DFT results

crystal & space group & system & functional & calculated band gap Eg [eV] & expt. \\
\hline
tetragonal PPd₅Sc & P4/mmm & - & DFT-LDA & 0.0 & - \\
h-BN & P6₃/mmc & +3% shear strain between [0001] and [1-100] & DD-PBE0 & 6.3 & unstrained BN (hexagonal, P63/mmc): band gap = 6.4 eV (approximate) \\
MgO & Fm-3m & +2.4% biaxial strain in the (110) plane & DFT (r2SCAN) & 5.2 & unstrained MgO (rock salt, Fm-3m): band gap = 7.7 eV \\
monoclinic LaO₃Y & C2/m & - & vdW-DF2 & 3.9 & - \\
trigonal Ba₃O₉SnZr₂ & P3̄m1 & - & DFT (PBEsol) & 3.9 & - \\
rhombohedral As₄Ga₃In₂N & R3m & +1% biaxial strain in the (0001) plane & hybrid DFT (HSE06) & 0.0 & - \\
tetragonal HNa₂SbSr & P4/mmm & on the lattice of Na2CaSbH & MN12-SX & 0.9 & - \\
cubic Be₄O₇Se & F4̄3m & on the lattice of Be4TeO7 & GW (G0W0@HSE06) & 2.7 & - \\
hexagonal AgP₂Sr₂Zn & P6̄m2 & - & SCAN & 0.0 & - \\
cubic GaIr₂Mg & Fm3̄m & - & DFT (r2SCAN) & 0.0 & - \\
zinc-blende CdTe & F4̄3m & at 3 GPa & DD-r2SCANH & 1.9 & CdTe (F-43m) at ambient pressure: band gap = 1.45 eV (298 K) \\
rhombohedral Al₄As₃InN₂ & R3m & - & SOGGA11 & 0.0 & - \\
tetragonal Ag₂CuPSe₄ & I4̄ & - & LAK & 0.9 & - \\
cubic AuBa₂P & Fm3̄m & -1.5% biaxial strain in the (111) plane & rSCAN & 0.8 & - \\
hexagonal Hf₆S₅Se & P6̄2m & - & hybrid DFT (HSE06) & 0.0 & - \\
orthorhombic MoRh₃Ru₃W & Amm2 & - & HISS & 0.0 & - \\